Calculated properties

r2SCAN+U run on MnSbO2F (space group Cc, no. 9) finished: highest magnetic moment on any atom = 4.14 μ_B, μ_0M = 0.00 T, energy gain of the FM state over the most stable alternative spin configuration = -15 meV per magnetic atom